PBEsol ΔSCF on r2SCAN geometries predicts that a vacancy of O next to a vacancy of Si in α-quartz SiO2 (space group P3221) (charge 0, atom: O with 2 Si at 1.59 Å, 2.5 Å from the defect) (remark: such values missed their lab check; the pair came apart as it relaxed) has a change in oxygen 1s binding energy from its perfect-crystal value of -0.20 eV.

PBEsol gives 6-atom palladium cluster on the (111) surface of copper (no chemical reaction with the support) (remark: the same calculation in r2SCAN+rVV10 missed its lab check; a larger cell may hold a lower, longer shape) an energy of the heaped or upright form less the flat-lying form of 0.88 eV.

LC-ωPBE-D3(BJ)/SMD//B3LYP-D4 gives aqueous-phase scission of the indium–arsenic bond in In(OH)₂(H₂O)-AsH₂ (a molecular model for InAs) by HBr (reactants plus 3 explicit H2O, preformed etchant complex conc. 1 M, incoming group attaches to the metal first) (remark: this method missed its lab check; includes the metal's uptake of water; the metal may hold too few waters) a Gibbs free energy of association of the separated reactants into the reactant complex at 25 °C of -50.0 kJ/mol, a Gibbs energy of activation Δ‡G for TS1 measured from the isolated reactants (formation of the In-Br bond, 25 °C) of -30.1 kJ/mol, a relative Gibbs energy of intermediate 1 (bond intact, new group other than H2O on the metal center, 25 °C, separated reactants = 0) of -75.6 kJ/mol, a Gibbs energy ΔG at 25 °C of transition state 2 (3 hydrogen transfers) referenced to infinitely separated reactants of 11.2 kJ/mol, a Gibbs free energy of the second intermediate (bond intact, new non-water ligand on the metal) relative to the separated reactants at 25 °C of -31.7 kJ/mol and a Gibbs free energy of TS3 (In-As bond cleavage) relative to the separated reactants at 25 °C of -16.2 kJ/mol.

PBEsol gives the band of the twist of CH2 bonded to C and N (mixed with the wag of CH2 bonded to C and N; the higher in wavenumber of 2 such; 3 modes per cell) at the reacting site after the step Hf(NEtMe)4 → Hf(NEtMe)3* + NEtMe* on clean (0001) surface of the β polymorph of Si₃N₄ (simulation cell of 1.5 nm²) (remark: such values missed their lab check in r2SCAN+rVV10; the product may have lower forms) an ω_harm (intensity-weighted mean) of 1278 1/cm.

PBEsol gives anatase-phase TiO₂ with 1 Gd substituted for Ti and 1 H inserted interstitially in a cell of 8 formula units (lowest-energy arrangement identified, zero stress, space group P1, ideal anatase setting with a ≤ b, monodomain, clamped (constant-strain) response at 0 K) (remark: the same calculation in r2SCAN+rVV10 missed its lab check; the cell is polar, so this may be a frozen ferroelectric's response) a lowest principal static dielectric constant of 25.3, a middle eigenvalue of the static dielectric tensor of 40.4 and a largest principal component of the total (electronic + ionic) static dielectric tensor of 77.0.

transition-state theory with Eckart tunneling on PW6B95-D3(BJ)//ωB97X-D3(BJ) predicts that the gas-phase reaction between NbCl₅ and atomic H yielding NbCl₄ and HCl by abstraction (remark: not checked against measurements) has a log10 rate constant (cm3 molecule-1 s-1, 100 °C, high-P limit) of -10.9, a log10 rate constant (cm3 molecule-1 s-1, 200 °C, high-P limit) of -10.7, a log10 rate constant (cm3 molecule-1 s-1, 300 °C, high-P limit) of -10.5 and a log10 rate constant (cm3 molecule-1 s-1, 400 °C, high-P limit) of -10.4.

r2SCAN+rVV10 gives a freestanding ZrO₂ membrane with (111) faces and 5 cation layers, derived from the cubic Fm-3m polymorph (after adsorption of 4 H₂O per 45 Å² on each of the two surfaces) (remark: not checked against measurements; the film left that phase as it relaxed, and what it became depends on the search) a mean nearest-neighbor cation–anion distance in cation layer 1 from the surface (two-face average) of 2.128 Å, a mean nearest-neighbor cation–anion distance in cation layer 2 from the surface (two-face average) of 2.145 Å and a mean nearest-neighbor cation–anion distance in cation layer 3 from the surface (two-face average) of 2.146 Å.

ωB97M-V//PBE0-D3(BJ) predicts that gaseous Ru(CO)4(NCMe) (NCMe: acetonitrile) has a ground-state multiplicity of 1.